Relaxed structures from a DFT study of Ni on Si's site at the Si core of the basal 90° Shockley partial in SiC (P63mc)

They can include metastable forms and reference structures, such as a clean host or a free molecule. Learned potentials proposed many of the starting structures, and made any amorphous part.

The defect in the dipole's cell (C448NiSi447, charge +1, net moment 1 μB), relaxed in r2SCAN:
896
Lattice="19.5304 -20.1947 -1.4829 17.7455 20.1947 1.5496 0 0 12.3107" pbc="T T T"
C 7.009 -2.979 -0.084
Si 5.33 -2.253 -0.102
C 19.093 -17.97 -0.026
Si 20.896 -17.346 -0.03
C 20.979 -15.452 -0.007
C 15.68 -15.425 -0.005
Si 17.459 -14.8 -0.002
Si 22.774 -14.828 -0.002
C 17.496 -12.908 0.016
C 22.812 -12.922 0.023
Si 15.735 -12.274 0.018
Si 21.04 -12.286 0.022
Si 26.388 -12.318 0.045
C 10.429 -10.416 0.025
C 15.735 -10.396 0.035
C 21.052 -10.39 0.039
C 26.398 -10.399 0.05
Si 13.963 -9.777 0.035
Si 19.273 -9.759 0.041
Si 24.619 -9.751 0.047
C 8.648 -7.951 0.005
Si 10.42 -7.355 0.038
C 31.807 -5.315 0.031
Si 6.933 -4.852 -0.033
Si 28.178 -4.595 0.039
C 33.717 -2.806 0.003
C 28.169 -2.621 0.013
Si 31.946 -2.155 -0.006
C 13.942 -7.899 0.052
C 19.253 -7.862 0.058
C 24.616 -7.832 0.06
C 29.972 -7.83 0.05
Si 15.697 -7.257 0.06
Si 21.025 -7.229 0.062
Si 26.398 -7.185 0.062
C 10.412 -5.507 0.061
C 15.647 -5.374 0.083
C 20.974 -5.336 0.081
C 26.384 -5.26 0.073
Si 12.139 -4.817 0.083
Si 17.395 -4.726 0.086
Si 22.743 -4.69 0.087
C 12.085 -2.933 0.13
C 17.282 -2.834 0.107
C 22.636 -2.793 0.114
Si 15.485 -2.218 0.12
Si 20.803 -2.186 0.109
Si 26.251 -2.076 0.105
C 15.262 -0.333 0.147
C 20.598 -0.301 0.13
C 25.863 -0.193 0.139
Si 18.781 0.324 0.122
Si 10.32 -2.407 0.156
Si 13.431 0.278 0.195
Si 24.061 0.398 0.153
C 9.897 -0.574 0.452
C 8.308 -0.558 1.1
C 4.432 -2.875 1.449
Si 7.889 -2.391 1.441
C 2.924 -0.318 1.416
C 29.477 -0.192 1.412
Si 4.755 0.292 1.367
C 4.934 2.183 1.431
Si 6.776 2.766 1.438
Si 18.239 -17.332 1.515
C 23.654 -15.472 1.532
C 18.323 -15.441 1.533
Si 14.83 -14.775 1.538
Si 20.108 -14.812 1.535
Si 7.766 -7.349 1.537
C 7.779 -5.494 1.521
C 30.983 -2.755 1.543
Si 2.708 -2.214 1.454
Si 34.658 -2.186 1.535
Si 29.188 -2.085 1.531
C 34.857 -0.291 1.505
Si 36.671 0.334 1.51
Si 31.366 0.405 1.484
C 31.561 2.28 1.523
Si 33.35 2.885 1.528
Si 28.162 2.998 1.538
C 6.818 4.675 1.494
Si 29.945 5.448 1.549
Si 10.43 10.432 1.542
C 15.798 12.31 1.532
C 21.099 12.283 1.534
Si 17.583 12.932 1.529
Si 22.871 12.888 1.535
Si 12.24 12.971 1.53
C 17.64 14.826 1.509
C 22.907 14.764 1.512
Si 14.093 15.485 1.508
Si 19.432 15.452 1.503
C 19.547 17.35 1.473
Si 17.803 17.995 1.476
C 14.854 -12.894 1.555
C 20.149 -12.913 1.556
C 25.487 -12.947 1.576
Si 13.09 -12.269 1.556
Si 18.382 -12.281 1.558
Si 23.711 -12.297 1.567
C 13.087 -10.405 1.569
C 18.388 -10.393 1.576
C 23.725 -10.39 1.582
Si 11.313 -9.804 1.567
Si 16.614 -9.763 1.577
Si 21.943 -9.754 1.582
Si 27.291 -9.753 1.592
C 11.302 -7.944 1.577
C 16.59 -7.874 1.595
C 21.931 -7.848 1.598
C 27.296 -7.823 1.597
Si 13.054 -7.296 1.592
Si 18.354 -7.241 1.6
Si 23.71 -7.208 1.602
Si 29.08 -7.183 1.588
C 13.02 -5.423 1.618
C 18.299 -5.354 1.62
C 23.675 -5.303 1.619
C 29.093 -5.249 1.577
Si 9.542 -4.916 1.601
Si 14.754 -4.751 1.626
Si 20.057 -4.713 1.623
Si 30.919 -4.666 1.568
Si 25.456 -4.641 1.621
C 19.942 -2.82 1.643
Si 18.131 -2.201 1.647
C 10.511 2.084 1.647
C 15.944 2.202 1.645
C 21.266 2.23 1.634
C 26.445 2.355 1.596
Si 12.306 2.768 1.645
Si 17.706 2.837 1.633
Si 22.999 2.883 1.63
C 12.238 4.671 1.602
C 17.619 4.726 1.605
C 22.928 4.761 1.602
C 28.175 4.853 1.55
Si 8.626 5.284 1.56
Si 14.022 5.33 1.6
Si 19.382 5.366 1.6
Si 24.671 5.423 1.59
C 8.635 7.217 1.554
C 13.993 7.238 1.576
C 19.341 7.258 1.579
C 24.647 7.294 1.575
C 29.952 7.316 1.564
Si 12.204 7.861 1.568
Si 17.559 7.88 1.575
Si 22.871 7.893 1.575
Si 28.18 7.923 1.566
C 12.207 9.776 1.55
C 17.551 9.771 1.556
C 22.858 9.765 1.56
Si 15.776 10.407 1.551
Si 21.089 10.397 1.554
Si 26.397 10.381 1.565
C 9.557 -3.087 1.666
C 14.654 -2.859 1.657
C 25.388 -2.725 1.654
Si 12.869 -2.26 1.678
Si 23.513 -2.151 1.653
C 17.932 -0.316 1.661
C 23.288 -0.271 1.697
Si 16.113 0.309 1.676
Si 21.453 0.342 1.668
C 12.58 -0.377 1.76
Ni 26.686 0.425 1.761
Si 10.706 0.185 1.891
Si 7.49 0.206 2.748
C 5.615 -0.36 2.878
Si 20.897 -17.345 3.047
Si 6.933 -4.852 3.045
C 7.009 -2.979 2.993
Si 5.33 -2.253 2.975
C 32.207 -0.262 3.009
Si 2.066 0.321 2.964
Si 34.021 0.351 3.04
Si 28.801 0.566 2.961
C 7.683 2.104 2.968
C 2.234 2.212 2.986
Si 4.052 2.825 2.979
Si 5.928 5.33 3.034
C 14.97 14.843 3.049
C 20.286 14.808 3.046
Si 22.068 15.423 3.042
Si 16.774 15.465 3.044
C 16.884 17.365 3.02
C 19.095 -17.97 3.051
C 20.98 -15.451 3.07
C 15.686 -15.423 3.073
Si 17.462 -14.799 3.075
Si 22.774 -14.828 3.075
C 17.498 -12.907 3.094
C 22.813 -12.922 3.1
Si 15.736 -12.273 3.096
Si 21.041 -12.286 3.099
Si 26.388 -12.318 3.122
C 10.429 -10.414 3.102
C 15.736 -10.395 3.112
C 21.052 -10.39 3.117
C 26.398 -10.399 3.128
Si 13.963 -9.776 3.112
Si 19.273 -9.758 3.118
Si 24.619 -9.75 3.125
C 8.648 -7.951 3.082
C 13.942 -7.899 3.129
C 19.253 -7.861 3.136
C 24.617 -7.831 3.138
C 29.973 -7.83 3.13
Si 10.42 -7.355 3.115
Si 15.697 -7.257 3.137
Si 21.025 -7.229 3.14
Si 26.4 -7.185 3.139
C 10.412 -5.507 3.139
C 26.389 -5.26 3.15
C 31.809 -5.317 3.109
Si 28.191 -4.604 3.12
C 33.725 -2.81 3.08
C 28.198 -2.646 3.098
Si 31.958 -2.155 3.072
C 34.193 2.239 3.062
C 28.991 2.392 3.079
Si 9.545 2.691 3.138
Si 30.76 2.949 3.074
C 9.527 4.625 3.117
C 14.938 4.709 3.144
C 20.281 4.737 3.142
C 25.562 4.808 3.123
C 30.805 4.815 3.087
Si 11.321 5.294 3.131
Si 16.711 5.353 3.139
Si 22.034 5.383 3.136
Si 27.304 5.464 3.097
C 11.311 7.218 3.109
C 16.672 7.252 3.117
C 21.998 7.267 3.117
C 27.297 7.323 3.103
Si 9.53 7.861 3.094
Si 14.885 7.871 3.112
Si 20.221 7.884 3.114
Si 25.522 7.913 3.11
C 9.537 9.785 3.082
C 14.882 9.772 3.092
C 20.208 9.767 3.096
C 25.512 9.772 3.104
Si 13.105 10.414 3.087
Si 18.438 10.404 3.091
Si 23.738 10.386 3.097
C 13.125 12.328 3.071
C 18.456 12.3 3.071
C 23.739 12.259 3.079
Si 14.918 12.944 3.067
Si 20.233 12.918 3.068
C 15.647 -5.374 3.16
C 20.975 -5.336 3.157
Si 12.139 -4.817 3.161
Si 17.395 -4.727 3.163
Si 22.744 -4.69 3.161
C 12.084 -2.933 3.208
C 17.282 -2.834 3.184
C 22.638 -2.794 3.182
Si 10.32 -2.407 3.233
Si 15.484 -2.219 3.197
Si 20.805 -2.188 3.181
Si 26.315 -2.089 3.189
C 15.261 -0.334 3.224
C 20.604 -0.304 3.195
Si 18.785 0.324 3.193
Si 24.158 0.4 3.223
C 13.249 2.17 3.196
C 18.616 2.215 3.173
C 23.889 2.265 3.173
Si 15.023 2.817 3.178
Si 20.366 2.852 3.167
Si 25.599 2.93 3.16
Si 13.431 0.278 3.272
C 26.081 -0.188 3.417
C 9.897 -0.574 3.53
C 8.308 -0.558 4.178
Si 4.754 0.292 4.445
C 4.432 -2.875 4.526
Si 7.889 -2.391 4.519
Si 2.708 -2.214 4.531
C 2.922 -0.318 4.494
C 29.604 -0.201 4.455
Si 31.406 0.392 4.545
C 4.934 2.183 4.509
Si 6.776 2.766 4.516
C 19.547 17.35 4.55
C 17.995 19.892 4.529
Si 18.242 -17.331 4.593
C 23.653 -15.472 4.61
C 18.325 -15.44 4.611
Si 14.836 -14.769 4.615
Si 20.109 -14.811 4.613
C 14.858 -12.89 4.632
C 20.15 -12.912 4.634
Si 13.093 -12.266 4.634
Si 18.383 -12.281 4.636
Si 23.711 -12.297 4.645
C 13.088 -10.403 4.648
Si 11.313 -9.803 4.645
Si 7.766 -7.349 4.615
C 7.779 -5.494 4.598
Si 30.925 -4.668 4.649
C 30.998 -2.763 4.624
Si 34.663 -2.187 4.613
Si 29.213 -2.071 4.607
C 34.865 -0.291 4.582
Si 36.674 0.334 4.587
C 31.581 2.277 4.598
Si 33.359 2.886 4.605
Si 28.165 3.036 4.638
C 6.818 4.675 4.572
C 28.18 4.876 4.632
Si 8.626 5.284 4.638
Si 29.949 5.459 4.631
C 8.635 7.217 4.632
C 24.647 7.295 4.648
C 29.954 7.324 4.643
Si 12.204 7.861 4.646
Si 28.18 7.925 4.644
C 12.207 9.776 4.628
C 17.551 9.771 4.633
C 22.858 9.765 4.638
Si 10.43 10.432 4.621
Si 15.776 10.407 4.628
Si 21.089 10.397 4.632
Si 26.397 10.382 4.642
C 15.798 12.31 4.609
C 21.099 12.283 4.612
Si 17.583 12.932 4.606
Si 22.871 12.888 4.612
Si 12.241 12.97 4.608
C 17.64 14.825 4.586
C 22.906 14.764 4.589
Si 14.096 15.483 4.586
Si 19.432 15.452 4.58
Si 17.804 17.995 4.553
C 25.487 -12.947 4.654
C 18.388 -10.392 4.653
C 23.725 -10.39 4.659
Si 16.614 -9.762 4.655
Si 21.943 -9.754 4.659
Si 27.291 -9.752 4.67
C 11.302 -7.943 4.654
C 16.59 -7.873 4.673
C 21.931 -7.848 4.676
C 27.296 -7.822 4.676
Si 13.054 -7.296 4.67
Si 18.354 -7.241 4.678
Si 23.709 -7.21 4.679
Si 29.081 -7.182 4.67
C 13.02 -5.423 4.696
C 18.299 -5.353 4.697
C 23.673 -5.305 4.694
C 29.096 -5.248 4.662
Si 9.542 -4.916 4.679
Si 14.754 -4.751 4.704
Si 20.058 -4.713 4.7
Si 25.453 -4.645 4.692
C 9.557 -3.087 4.744
C 14.654 -2.859 4.734
C 19.943 -2.82 4.717
C 25.374 -2.728 4.717
Si 18.132 -2.201 4.722
Si 23.508 -2.153 4.719
C 17.933 -0.316 4.733
C 23.289 -0.272 4.743
Si 21.455 0.342 4.726
C 10.511 2.084 4.725
C 15.944 2.202 4.721
C 21.264 2.229 4.707
C 26.44 2.386 4.728
Si 12.306 2.768 4.722
Si 17.706 2.837 4.708
Si 22.998 2.877 4.707
C 12.238 4.671 4.679
C 17.618 4.726 4.682
C 22.928 4.759 4.677
Si 14.022 5.33 4.677
Si 19.381 5.366 4.676
Si 24.669 5.424 4.663
C 13.993 7.238 4.654
C 19.341 7.258 4.656
Si 17.559 7.879 4.652
Si 22.871 7.894 4.651
Si 12.869 -2.26 4.756
C 12.58 -0.377 4.838
Si 16.114 0.309 4.751
Si 10.706 0.185 4.968
Si 26.672 0.554 5.029
Si 7.49 0.206 5.825
C 5.615 -0.36 5.956
Si 2.065 0.321 6.043
Si 28.842 0.563 5.97
C 7.683 2.104 6.045
C 19.095 -17.97 6.131
Si 20.896 -17.345 6.126
C 20.979 -15.451 6.148
C 15.688 -15.423 6.15
Si 6.933 -4.851 6.122
C 7.008 -2.979 6.071
Si 5.33 -2.253 6.053
C 32.227 -0.265 6.088
Si 34.029 0.351 6.119
C 2.234 2.213 6.064
C 34.2 2.24 6.14
C 29.024 2.41 6.147
Si 4.052 2.825 6.057
Si 30.775 2.957 6.146
Si 5.928 5.33 6.112
C 13.125 12.327 6.149
C 18.456 12.3 6.148
Si 14.919 12.943 6.145
Si 20.233 12.919 6.146
C 14.972 14.841 6.127
C 20.286 14.808 6.124
Si 22.068 15.423 6.119
Si 16.775 15.465 6.122
C 16.887 17.364 6.098
Si 17.463 -14.799 6.153
Si 22.774 -14.828 6.153
C 17.499 -12.906 6.172
C 22.813 -12.922 6.178
Si 15.737 -12.272 6.174
Si 21.041 -12.286 6.177
Si 26.388 -12.318 6.2
C 10.429 -10.413 6.181
C 15.736 -10.394 6.19
C 21.052 -10.39 6.194
C 26.398 -10.399 6.205
Si 13.964 -9.775 6.191
Si 19.273 -9.759 6.196
Si 24.619 -9.75 6.202
C 8.647 -7.95 6.16
C 13.942 -7.898 6.207
C 19.252 -7.862 6.213
C 24.616 -7.831 6.215
C 29.973 -7.831 6.209
Si 10.42 -7.355 6.193
Si 15.698 -7.256 6.215
Si 21.024 -7.23 6.217
Si 26.398 -7.182 6.216
C 10.412 -5.507 6.217
C 15.647 -5.373 6.238
C 20.973 -5.337 6.234
C 26.384 -5.255 6.227
C 31.811 -5.32 6.189
Si 12.14 -4.817 6.239
Si 17.395 -4.726 6.24
Si 22.742 -4.692 6.237
Si 28.18 -4.585 6.195
C 33.73 -2.813 6.159
C 28.171 -2.605 6.169
Si 31.966 -2.155 6.15
C 18.613 2.215 6.249
Si 9.545 2.691 6.216
Si 20.362 2.852 6.242
Si 25.567 2.982 6.245
C 9.527 4.625 6.195
C 14.938 4.709 6.222
C 20.28 4.737 6.218
C 25.546 4.838 6.209
C 30.816 4.824 6.162
Si 11.321 5.294 6.209
Si 16.712 5.353 6.216
Si 22.032 5.384 6.212
Si 27.299 5.476 6.176
C 11.311 7.218 6.187
C 16.673 7.251 6.194
C 21.998 7.268 6.193
C 27.295 7.332 6.182
Si 9.53 7.861 6.171
Si 14.885 7.871 6.19
Si 20.22 7.885 6.191
Si 25.519 7.915 6.187
C 9.537 9.785 6.16
C 14.882 9.772 6.17
C 20.208 9.768 6.174
C 25.51 9.774 6.181
Si 13.105 10.413 6.164
Si 18.438 10.404 6.169
Si 23.737 10.388 6.174
C 23.738 12.26 6.156
C 12.085 -2.933 6.286
C 17.283 -2.834 6.261
C 22.634 -2.794 6.254
Si 10.32 -2.407 6.311
Si 15.485 -2.218 6.274
Si 20.803 -2.186 6.255
Si 26.229 -2.078 6.278
C 15.262 -0.333 6.3
C 20.6 -0.302 6.262
Si 13.432 0.278 6.349
Si 18.783 0.324 6.265
Si 24.055 0.371 6.326
C 13.249 2.17 6.273
C 23.871 2.261 6.255
Si 15.023 2.817 6.255
C 25.835 -0.231 6.454
C 9.897 -0.574 6.607
C 8.308 -0.558 7.256
C 29.627 -0.199 7.518
Si 4.754 0.292 7.523
C 4.432 -2.875 7.604
Si 7.889 -2.391 7.597
Si 2.708 -2.213 7.61
C 2.922 -0.318 7.573
Si 31.408 0.389 7.615
C 4.933 2.183 7.587
Si 6.776 2.766 7.594
C 6.818 4.675 7.649
C 19.547 17.35 7.628
Si 17.804 17.995 7.632
C 17.992 19.892 7.61
Si 18.239 -17.332 7.672
C 23.653 -15.472 7.688
C 18.324 -15.441 7.689
Si 14.833 -14.772 7.691
Si 20.108 -14.812 7.691
C 14.856 -12.892 7.709
C 20.149 -12.913 7.712
C 25.486 -12.947 7.732
Si 13.092 -12.267 7.711
Si 18.382 -12.281 7.714
Si 23.711 -12.297 7.722
C 13.088 -10.403 7.726
C 18.388 -10.393 7.731
C 23.724 -10.39 7.737
Si 11.313 -9.803 7.723
Si 16.614 -9.762 7.733
Si 21.942 -9.755 7.737
Si 27.291 -9.752 7.747
C 11.302 -7.943 7.733
Si 7.766 -7.349 7.693
Si 13.055 -7.295 7.748
Si 29.079 -7.178 7.745
C 7.779 -5.494 7.676
C 29.091 -5.24 7.735
Si 30.922 -4.666 7.724
C 30.993 -2.763 7.698
Si 34.661 -2.187 7.693
Si 29.207 -2.059 7.674
C 34.858 -0.291 7.668
Si 36.671 0.334 7.67
C 31.588 2.276 7.674
Si 33.361 2.886 7.681
Si 28.168 3.034 7.691
C 28.179 4.876 7.704
Si 8.626 5.284 7.715
Si 24.66 5.441 7.742
Si 29.95 5.459 7.703
C 8.635 7.217 7.709
C 13.993 7.238 7.732
C 19.341 7.258 7.733
C 24.643 7.306 7.73
C 29.954 7.325 7.72
Si 12.205 7.861 7.724
Si 17.559 7.879 7.73
Si 22.868 7.898 7.73
Si 28.18 7.928 7.722
C 12.207 9.776 7.706
C 17.551 9.771 7.711
C 22.856 9.768 7.715
Si 10.43 10.432 7.699
Si 15.776 10.406 7.706
Si 21.088 10.399 7.709
Si 26.396 10.383 7.72
C 15.798 12.31 7.687
C 21.098 12.285 7.689
Si 17.583 12.932 7.684
Si 22.87 12.888 7.69
Si 12.242 12.969 7.686
C 17.64 14.825 7.664
C 22.906 14.765 7.667
Si 14.097 15.482 7.664
Si 19.432 15.452 7.658
C 16.59 -7.873 7.751
C 21.928 -7.851 7.753
C 27.295 -7.82 7.753
Si 18.354 -7.241 7.755
Si 23.706 -7.212 7.757
C 13.021 -5.423 7.774
C 18.299 -5.353 7.775
C 23.665 -5.311 7.773
Si 9.542 -4.916 7.757
Si 14.754 -4.751 7.781
Si 20.057 -4.712 7.777
Si 25.443 -4.654 7.775
C 9.557 -3.087 7.821
C 14.655 -2.858 7.812
C 19.943 -2.818 7.795
C 25.349 -2.756 7.803
Si 12.87 -2.26 7.834
Si 18.132 -2.2 7.8
Si 23.486 -2.159 7.803
C 17.933 -0.315 7.81
C 23.209 -0.28 7.84
Si 16.114 0.309 7.828
Si 21.415 0.34 7.815
C 10.511 2.084 7.803
C 15.943 2.202 7.799
C 21.25 2.23 7.787
C 26.433 2.397 7.776
Si 12.306 2.768 7.8
Si 17.705 2.837 7.786
Si 22.982 2.882 7.782
C 12.238 4.671 7.757
C 17.618 4.726 7.759
C 22.922 4.764 7.755
Si 14.022 5.33 7.755
Si 19.381 5.366 7.753
C 12.582 -0.377 7.916
Si 10.707 0.185 8.046
Si 26.615 0.551 7.993
Si 7.49 0.206 8.903
C 5.615 -0.36 9.033
Si 28.805 0.557 8.988
C 7.009 -2.979 9.149
Si 5.33 -2.253 9.131
Si 2.064 0.321 9.122
C 7.683 2.104 9.123
C 2.233 2.212 9.143
Si 4.051 2.825 9.135
C 19.092 -17.97 9.209
Si 20.895 -17.346 9.204
C 20.979 -15.452 9.226
C 15.683 -15.424 9.227
Si 17.46 -14.8 9.231
Si 22.773 -14.828 9.231
C 17.497 -12.908 9.249
C 8.648 -7.951 9.238
Si 6.933 -4.852 9.2
C 33.723 -2.81 9.237
C 28.16 -2.607 9.24
Si 31.954 -2.155 9.227
C 32.198 -0.263 9.181
Si 34.015 0.352 9.206
C 34.196 2.24 9.22
C 29.009 2.396 9.208
Si 30.766 2.95 9.211
C 30.811 4.819 9.236
Si 5.928 5.33 9.19
Si 27.3 5.474 9.25
Si 9.53 7.861 9.249
C 9.536 9.785 9.238
C 14.882 9.772 9.248
Si 13.105 10.413 9.242
Si 18.437 10.404 9.247
C 13.126 12.327 9.228
C 18.456 12.3 9.226
C 23.738 12.26 9.234
Si 14.919 12.943 9.224
Si 20.233 12.919 9.224
C 14.972 14.841 9.206
C 20.286 14.808 9.202
Si 22.068 15.423 9.197
Si 16.775 15.465 9.2
C 16.886 17.364 9.177
C 22.812 -12.922 9.256
Si 15.736 -12.274 9.251
Si 21.04 -12.287 9.255
Si 26.388 -12.318 9.278
C 10.429 -10.415 9.259
C 15.736 -10.395 9.268
C 21.052 -10.391 9.272
C 26.398 -10.398 9.283
Si 13.963 -9.776 9.269
Si 19.272 -9.759 9.274
Si 24.618 -9.751 9.28
C 13.942 -7.899 9.285
C 19.251 -7.862 9.292
C 24.615 -7.832 9.293
C 29.972 -7.829 9.285
Si 10.42 -7.355 9.271
Si 15.698 -7.257 9.293
Si 21.023 -7.23 9.295
Si 26.398 -7.184 9.295
C 10.412 -5.507 9.294
C 15.647 -5.373 9.316
C 20.971 -5.337 9.313
C 26.382 -5.26 9.306
C 31.808 -5.318 9.266
Si 12.139 -4.817 9.316
Si 17.395 -4.726 9.318
Si 22.739 -4.693 9.318
Si 28.175 -4.586 9.269
C 17.284 -2.833 9.34
C 22.625 -2.798 9.342
Si 20.796 -2.186 9.339
Si 26.218 -2.087 9.337
C 18.608 2.215 9.329
C 23.865 2.265 9.325
Si 9.545 2.691 9.293
Si 15.023 2.817 9.334
Si 20.356 2.854 9.322
Si 25.562 2.986 9.296
C 9.528 4.625 9.273
C 14.939 4.709 9.3
C 20.278 4.738 9.297
C 25.545 4.84 9.281
Si 11.321 5.294 9.286
Si 16.712 5.353 9.294
Si 22.029 5.386 9.29
C 11.311 7.218 9.264
C 16.673 7.251 9.272
C 21.997 7.27 9.272
C 27.295 7.33 9.259
Si 14.886 7.871 9.267
Si 20.219 7.885 9.269
Si 25.519 7.917 9.266
C 20.207 9.768 9.252
C 25.511 9.775 9.26
Si 23.737 10.388 9.252
C 12.085 -2.933 9.363
Si 10.32 -2.407 9.389
Si 15.486 -2.218 9.352
C 15.264 -0.333 9.379
C 20.58 -0.302 9.354
C 25.81 -0.229 9.446
Si 13.432 0.279 9.427
Si 18.774 0.324 9.351
Si 24.019 0.375 9.385
C 13.249 2.17 9.351
C 9.898 -0.574 9.685
C 8.308 -0.558 10.333
C 2.923 -0.318 10.65
C 29.514 -0.192 10.613
Si 4.755 0.292 10.601
C 4.432 -2.875 10.682
Si 7.889 -2.391 10.674
Si 2.708 -2.214 10.687
C 34.851 -0.29 10.748
Si 36.668 0.334 10.748
Si 31.367 0.401 10.702
C 4.934 2.183 10.665
Si 6.776 2.766 10.671
C 6.818 4.675 10.727
C 17.64 14.826 10.742
C 22.907 14.764 10.745
Si 14.095 15.484 10.741
Si 19.432 15.452 10.736
C 19.547 17.35 10.706
Si 17.803 17.996 10.711
C 17.991 19.892 10.69
Si 18.236 -17.332 10.75
C 23.653 -15.472 10.766
C 18.321 -15.442 10.767
Si 14.83 -14.775 10.769
Si 20.107 -14.812 10.769
C 14.854 -12.895 10.787
C 20.148 -12.913 10.79
C 25.486 -12.947 10.809
Si 13.09 -12.27 10.789
Si 18.382 -12.282 10.792
Si 23.711 -12.297 10.8
C 13.087 -10.406 10.803
C 18.388 -10.393 10.809
C 23.724 -10.39 10.815
Si 11.313 -9.804 10.8
Si 16.614 -9.763 10.811
Si 21.942 -9.755 10.815
Si 27.291 -9.752 10.825
C 11.303 -7.944 10.81
C 16.59 -7.874 10.829
C 21.929 -7.85 10.831
C 27.295 -7.822 10.831
Si 7.766 -7.349 10.771
Si 13.054 -7.296 10.826
Si 18.354 -7.241 10.833
Si 23.707 -7.211 10.835
Si 29.078 -7.18 10.821
C 7.779 -5.494 10.754
C 29.089 -5.242 10.81
Si 9.542 -4.916 10.835
Si 30.917 -4.664 10.8
C 30.979 -2.755 10.774
Si 34.657 -2.186 10.77
Si 29.182 -2.072 10.754
C 31.571 2.278 10.751
C 26.43 2.396 10.829
Si 33.353 2.885 10.758
Si 28.168 3.024 10.755
C 12.238 4.671 10.835
C 17.618 4.726 10.839
C 22.922 4.765 10.832
C 28.178 4.866 10.779
Si 8.626 5.284 10.793
Si 14.022 5.33 10.833
Si 19.381 5.366 10.833
Si 24.662 5.433 10.821
Si 29.947 5.455 10.778
C 8.635 7.217 10.787
C 13.993 7.238 10.809
C 19.341 7.258 10.812
C 24.645 7.301 10.809
C 29.953 7.32 10.796
Si 12.204 7.861 10.801
Si 17.559 7.88 10.808
Si 22.869 7.896 10.809
Si 28.18 7.925 10.8
C 12.206 9.776 10.783
C 17.551 9.771 10.789
C 22.857 9.767 10.793
Si 10.429 10.433 10.776
Si 15.776 10.407 10.784
Si 21.088 10.398 10.787
Si 26.397 10.382 10.798
C 15.798 12.31 10.765
C 21.099 12.284 10.767
Si 17.583 12.932 10.762
Si 22.871 12.888 10.768
Si 12.24 12.97 10.764
C 13.021 -5.423 10.851
C 18.299 -5.353 10.854
C 23.668 -5.309 10.852
Si 14.754 -4.751 10.859
Si 20.057 -4.712 10.857
Si 25.446 -4.651 10.855
C 9.557 -3.087 10.899
C 14.655 -2.858 10.889
C 19.943 -2.818 10.878
C 25.355 -2.742 10.882
Si 12.87 -2.26 10.911
Si 18.131 -2.2 10.881
Si 23.488 -2.153 10.884
C 17.931 -0.315 10.895
C 23.22 -0.274 10.925
Si 16.113 0.309 10.91
Si 21.419 0.341 10.897
C 10.511 2.084 10.88
C 15.943 2.202 10.878
C 21.251 2.231 10.865
Si 12.306 2.768 10.878
Si 17.705 2.837 10.866
Si 22.983 2.886 10.858
C 12.581 -0.377 10.993
Si 26.526 0.565 10.961
Si 10.707 0.185 11.124
Si 7.491 0.206 11.981
C 5.616 -0.36 12.111
Si 2.066 0.321 12.198
Si 28.79 0.567 12.151
C 7.684 2.104 12.201
C 2.234 2.212 12.22
Si 4.052 2.825 12.212
C 32.168 -0.259 12.259
Si 34.004 0.353 12.282
C 34.187 2.239 12.298
C 28.996 2.39 12.287
Si 30.761 2.949 12.292
C 30.805 4.814 12.315
Si 5.928 5.33 12.267
Si 27.303 5.463 12.33
C 11.311 7.218 12.342
C 27.297 7.322 12.337
Si 9.53 7.861 12.326
Si 14.885 7.871 12.345
Si 20.22 7.884 12.348
Si 25.521 7.912 12.345
C 9.536 9.785 12.315
C 14.882 9.772 12.326
C 20.208 9.768 12.329
C 25.512 9.771 12.338
Si 13.105 10.414 12.32
Si 18.438 10.404 12.324
Si 23.738 10.386 12.33
C 13.125 12.328 12.305
C 18.456 12.3 12.304
C 23.739 12.259 12.312
Si 14.918 12.944 12.301
Si 20.233 12.919 12.302
C 14.97 14.843 12.283
C 20.286 14.808 12.279
Si 22.068 15.423 12.275
Si 16.774 15.466 12.278
C 16.883 17.365 12.255
C 13.249 2.17 12.429
C 18.614 2.215 12.409
C 23.869 2.272 12.396
Si 9.545 2.691 12.371
Si 15.023 2.817 12.412
Si 20.363 2.853 12.402
Si 25.575 2.959 12.383
C 9.527 4.625 12.35
C 14.938 4.709 12.378
C 20.28 4.738 12.377
C 25.552 4.824 12.36
Si 11.321 5.294 12.364
Si 16.711 5.353 12.373
Si 22.032 5.384 12.37
C 16.673 7.252 12.35
C 21.998 7.268 12.351
C 17.994 19.892 13.765
